{"formula": "InGaSe2", "sg": "P-6m2", "case": "Br substituting for Se (site 2 of 4), 1 in 24", "xc": "optB88-vdW", "remark": "doubtful: it includes the strain energy of another functional's geometry", "substitution energy [eV]": 0.36}
{"formula": "CuAuSn", "sg": "No. 139", "case": "(100) slab, thickness t = 6.1 Å", "xc": "r²SCAN", "remark": "doubtful: the k-mesh, or the interpolation on it, may be too coarse", "work function [eV]": 4.55}
{"formula": "Nb4MoSi3", "sg": "C2/c", "xc": "r²SCAN", "cell parameter a [Å]": 11.16, "lattice parameter b [Å]": 9.968, "c-axis lattice parameter [Å]": 5.025}
{"formula": "Pd2Ag7", "sg": "No. 162", "case": "substitutional Au impurity at the Ag site (next to 10 Ag and 2 Pd), 1 in every 21 substituted", "xc": "GGA-PBEsol", "remark": "doubtful", "mean density of states in a window of roughly ±0.4 eV centred on EF [states/eV per atom]": 0.356}
{"formula": "Ti3Fe2Pd", "sg": "No. 123", "case": "(110) slab, thickness t = 10.1 Å", "xc": "optB86b-vdW", "mean density of states in a window of roughly ±0.2 eV centred on EF [states/eV per atom]": 0.804}
{"formula": "Mg3Ir2RhIn3", "sg": "No. 189", "case": "(10-10) slab, thickness t = 13.2 Å", "xc": "r²SCAN", "nearest-neighbor distance averaged over all atoms [Å]": 2.699, "z_max − z_min of the slab's atomic positions [Å]": 11.59, "shortest interatomic contact [Å]": 2.625}
{"formula": "Mo2CrRuN4", "sg": "P3m1", "case": "(11-20) surface, 4.2 Å film", "xc": "r²SCAN", "mean density of states in a window of roughly ±0.2 eV centred on EF [states/eV per atom]": 0.559}
{"formula": "ordered Sc0.5In0.5N", "sg": "No. 26", "xc": "GGA-PBEsol", "ΔHf [eV per atom]": -0.87}
{"formula": "TlCuMnSe2", "sg": "No. 119", "case": "neutral Mn-on-Cu antisite, simulation box of 25 atoms", "xc": "r²SCAN", "remark": "not the ground state", "average displacement of first-nearest-neighbor atoms away from the defect site [Å]": 0.070, "maximum displacement of a host atom from its unrelaxed position [Å]": 0.103}
{"formula": "MgS2C2O6F6", "sg": "No. 148", "case": "isolated sheet, 2L", "xc": "LAK", "E_vac − E_CBM [eV]": 0.89}
{"formula": "ordered Sc0.5Al0.5N", "sg": "No. 26", "case": "substitutional Ge impurity at the Al site, 1 in every 8 substituted", "xc": "GGA-PBEsol", "cell parameter a [Å]": 3.375, "lattice parameter b [Å]": 6.098, "c-axis lattice parameter [Å]": 4.593, "average bond length at the dopant site (4 nearest neighbors) [Å]": 1.916, "relative change in volume per atom [%]": 1.714}
{"formula": "Cs2S", "sg": "Pnma", "case": "(110) surface, 13.5 Å film", "xc": "HSE", "calculated E_gap [eV]": 2.29}
{"formula": "Ti2Fe3Pt4", "sg": "C2/m", "case": "(001) surface, 23.0 Å film", "xc": "HISS", "remark": "doubtful: it includes the strain energy of another functional's geometry", "specific surface energy [J m-2]": 1.84}
{"formula": "NiB2O4", "sg": "No. 15", "case": "substitutional Br impurity at the O site (site 1 of 2), dopant: Br, 12.5%", "xc": "optB86b-vdW", "remark": "not the ground state", "total magnetization of the cell [Bohr magnetons]": 3, "highest spin magnetic moment among all atomic sites [Bohr magnetons]": 1.297}
{"formula": "Cd2HgSeTe2", "sg": "No. 5", "case": "neutral Hg-on-Te antisite, simulation box of 24 atoms", "xc": "GGA-PBEsol", "calculated E_LUMO − E_HOMO [eV]": 0.000}
{"formula": "double perovskite Ca2OsInO6", "case": "neutral Ca monovacancy, pure-element reservoirs, 40-atom supercell", "xc": "r²SCAN", "remark": "not the ground state; doubtful", "formation energy E_f [eV]": 7.07}
{"formula": "KSnFI2", "sg": "No. 11", "xc": "r2SCAN+rVV10", "directionally averaged hole effective mass (harmonic mean) [m0]": 1.052}
{"formula": "ZrTi2N3", "sg": "No. 139", "case": "neutral Ti monovacancy, simulation box of 30 atoms", "xc": "GGA-PBEsol", "mean density of states in a window of roughly ±0.4 eV centred on EF [states/eV per atom]": 0.301}
{"formula": "β-ZrSi", "sg": "Cmcm", "case": "Ge substituting for Si, 1 in 12", "xc": "r²SCAN", "cell parameter a [Å]": 3.776, "lattice parameter b [Å]": 9.961, "c-axis lattice parameter [Å]": 3.767, "average bond length at the dopant site (9 nearest neighbors) [Å]": 2.745, "relative change in volume per atom [%]": 0.509}
{"formula": "Y4Ga3Au", "sg": "No. 8", "xc": "PET-OMAD-S (machine-learned potential)", "remark": "doubtful: the cell and its end members may not have kept one structure", "E_mix (ref. YGa and YAu, both Cmcm) [meV/atom]": 25.30}
{"formula": "La5NiTe2", "sg": "No. 55", "case": "(010) slab, thickness t = 6.3 Å", "xc": "GGA-PBEsol", "work function [eV]": 2.90}
{"formula": "Sr4Ru2CoNiSi4", "sg": "No. 121", "xc": "r2SCAN+rVV10", "ΔHf [eV per atom]": -0.55}
{"formula": "Pt2B", "case": "thin (10-11)-oriented layer, with a thickness of about 10 Å", "xc": "MS1", "calculated E_gap [eV]": 0.00}
{"formula": "SrAuAs", "sg": "P-6m2", "xc": "r²SCAN", "mean density of states in a window of roughly ±0.2 eV centred on EF [states/eV per atom]": 0.199, "average band velocity magnitude at EF [10⁵ m/s]": 3.795}
{"formula": "Ba2ThCu2Se5", "sg": "No. 12", "case": "(010) slab, thickness t = 6.3 Å", "xc": "HSEsol", "E_vac − E_CBM [eV]": 3.34}
{"formula": "ordered AlP0.6As0.2Sb0.2", "sg": "No. 160", "case": "substitutional Ge impurity at the As site, 1 in every 4 substituted", "xc": "optPBE-vdW", "remark": "doubtful: the moment doesn't fit the electron count, so bands are partly filled on this k-mesh", "total magnetization of the cell [Bohr magnetons]": 0.556, "highest spin magnetic moment among all atomic sites [Bohr magnetons]": 0.046}
{"formula": "SrCaBi2O6", "sg": "R3", "xc": "PBEsol+D3", "ΔHf [eV per atom]": -2.04}
{"formula": "TaRhNiZn", "sg": "No. 119", "case": "substitutional Nb impurity at the Ta site, 1 in every 8 substituted", "xc": "HISS", "remark": "doubtful: the average over energy may be far from the value at the Fermi level itself, and can even change the other way", "mean density of states in a window of roughly ±0.4 eV centred on EF [states/eV per atom]": 0.222}
{"formula": "Ba4Au3", "sg": "No. 166", "xc": "HSE", "mean density of states in a window of roughly ±0.2 eV centred on EF [states/eV per atom]": 0.665}
{"formula": "LiWF6", "sg": "No. 225", "case": "substitutional Ca impurity at the Li site, 1 in every 4 substituted", "xc": "rev-vdW-DF2", "remark": "doubtful: the average over energy may be far from the value at the Fermi level itself, and can even change the other way", "mean density of states in a window of roughly ±0.4 eV centred on EF [states/eV per atom]": 0.987}
{"formula": "ordered Cs0.8K0.2H", "sg": "No. 166", "case": "(11-20) slab, thickness t = 8.6 Å", "xc": "GAM", "remark": "doubtful: it includes the strain energy of another functional's geometry", "specific surface energy [J m-2]": 0.20}
{"formula": "WGeAs", "sg": "No. 12", "xc": "HSE", "calculated E_LUMO − E_HOMO [eV]": 0.000}